- B2 Fe2 Li1 (I4/mmm, #139): SevenNet-l3i5 (machine-learned potential) formation energy from the elements -0.14 eV/atom
- In4PSb3 (I-42m): GGA-PBEsol formation energy from the elements -0.09 eV/atom
- F1 N2 Na2 (C2/m, #12): GGA-PBEsol formation energy from the elements -1.11 eV/atom
- PbB2ZrO6 (R-3): HSE formation energy from the elements -2.63 eV/atom
- Cd1 Pb4 S3 Se2 (R3m, #160): GGA-PBEsol formation energy from the elements -0.54 eV/atom
- C1 In2 S1 (P-4m2, #115): HSE (remark: doubtful: it includes the strain energy of another functional's geometry) formation energy from the elements 0.13 eV/atom
- Mn4 Pb1 Se2 Te3 (I-4m2, #119): GGA-PBEsol formation energy from the elements -0.02 eV/atom
- Cu1 Y4 Zn1 (P4/mmm, #123): AM05 (remark: doubtful: it includes the strain energy of another functional's geometry) formation energy from the elements -0.15 eV/atom
- Cr1 N4 V2 W1 (P3m1, #156), P3m1 order with 14% unlike pairs: MS0 (remark: doubtful: it includes the strain energy of another functional's geometry) formation energy from the elements -0.69 eV/atom
- Ru1 Sc1 Ta1 (Pmmm, #47): PET-OMat-S (machine-learned potential) formation energy from the elements -0.31 eV/atom
- Zn4HgS4Te (Cm): GGA-PBEsol formation energy from the elements -0.58 eV/atom
- ordered ZnGeSb1.5P0.5 (C2, #5): LDA (remark: doubtful: it includes the strain energy of another functional's geometry) formation energy from the elements 0.00 eV/atom
- Mo3Ag4Cu (P2/m): MS1 (remark: doubtful: it includes the strain energy of another functional's geometry) formation energy from the elements 0.50 eV/atom
- ordered Ba1.5Ca0.5GeO4 (P-3m1, #164): LDA (remark: doubtful: it includes the strain energy of another functional's geometry) formation energy from the elements -2.82 eV/atom
- Bi3 Cu2 P1 Pb2 (C2, #5): WC (remark: doubtful: it includes the strain energy of another functional's geometry) formation energy from the elements 0.29 eV/atom
- Si1 Te3 (P4/mmm, #123): r²SCAN formation energy from the elements 0.29 eV/atom